First-principles data

| Compound | Symmetry | System | Method | Remark | Result |
|---|---|---|---|---|---|
| SrAuP (strontium gold phosphide) | Pmmm | neutral P vacancy defect, 24-site supercell | DFT-PBEsol | - | DOS near E$_{F}$ (about ±0.4 eV) 0.268 states/eV per atom |
| pentacopper silicide (Cu$_{5}$Si) | Cm | neutral Si-on-Cu antisite defect (site 3 of 5), 36-site supercell | DFT-r2SCAN | - | DOS near E$_{F}$ (about ±0.4 eV) 0.276 states/eV per atom |
| V-Al-Sn compound V$_{12}$AlSn$_{3}$ | Fm$\bar{3}$ | - | DFT-PBEsol | - | volume 14.4 Å3/atom |
| HfZr$_{2}$S$_{6}$ (hafnium zirconium sulfide) | - | Ta at the Hf position in a sheet, sublattice concentration 1/4 | DFT-HSE06 | doubtful: the k-mesh, or the interpolation on it, may be too coarse | net spin magnetisation per cell 1 Bohr magnetons; largest atomic spin magnetic moment 0.288 Bohr magnetons |
| InHBr | C2/m | (001) surface, 8.9 Å film | MVS | - | calculated E$_{g}$ (direct) 2.973 eV |
| KLi$_{6}$BiO$_{6}$ (potassium lithium bismuth oxide) | R$\bar{3}$m | neutral Li vacancy defect, 28-site supercell | mBJ | - | calculated largest spacing between adjacent energy levels near the Fermi level 3.163 eV; calculated occupied-unoccupied gap 0.000 eV |
| Ca-Mg-Zn compound Ca$_{2}$Mg$_{3}$Zn | P6$_{3}$/mmc | (10$\bar{1}$0) face, film thickness 10.6 Å | DFT-PBEsol | - | vacuum work function 3.19 eV |
| Ni-In-Sn compound Ni$_{2}$InSn$_{3}$ | Pn$\bar{3}$m | - | DFT-r2SCAN | - | enthalpy of formation -0.17 eV per atom |